DFT results

PBEsol gives NaAlS2 in R3m a formation enthalpy of -1.21 eV/atom.

optPBE-vdW predicts that rhombohedral Ga₅N₃P₂ in R-3m has a formation enthalpy of 0.12 eV/atom.

MS2 gives monoclinic ZnLa₂ in C2/c (remark: doubtful: it includes the strain energy of another functional's geometry) a formation enthalpy of -0.12 eV/atom.

SevenNet-l3i5 (machine-learned potential) gives orthorhombic V₅Co in Cmmm a formation enthalpy of -0.08 eV/atom.